Simulation summary

When monoclinic GeTi3O8 (space group P2/m, monoclinic) is calculated with DFT (PBEsol), the static dielectric constant ε0 is 127. We ran DFT-LDA on orthorhombic V2TaSi6 (space group C222, orthorhombic) and found that its density of electronic states g(E) within roughly 0.2 eV on either side of the Fermi level is 0.484 states/eV per atom. We ran rSCAN on cubic GaPtZrLi (space group F-43m, cubic) and found that its volume is 16 Å3/atom. When cubic Al4MgCa (space group F-43m, cubic) is calculated with MACE-MPA-0 (machine-learned potential), the aggregate compressional wave velocity VP is 6.270 km/s, the speed of sound (shear waves, polycrystal) is 3.353 km/s and the elastic Debye temperature θD is 410.2 K. When rhombohedral Nb2Pb3O8 (space group R-3m, rhombohedral) is calculated with PBEsol0, the theoretical energy gap is 4.8 eV. Experimentally, Nb2Pb3O8 (phase not stated) has a band gap of 2.72 eV. We ran PET-OMat-S (machine-learned potential) on Fe2NiB3 (space group R32) (remark: doubtful: the cell is unstable against strain in DFT) and found that its VRH shear modulus G is 100.9 GPa, its isotropic Young's modulus in the Voigt–Reuss–Hill (VRH) scheme is 266.8 GPa, its C11 is 300.3 GPa, its C12 is 192.4 GPa, its C13 is 214.6 GPa and its C33 is 478.0 GPa. When monoclinic Cu2SiSe3 (space group Cc, monoclinic) ((010) biaxial strain, ε = -0.8%) is calculated with HSE06 hybrid DFT, the me* is 0.16 m0. We ran r2SCAN meta-GGA on HfVO4 (space group C2/m) (remark: doubtful) and found that its me* is 4.19 m0.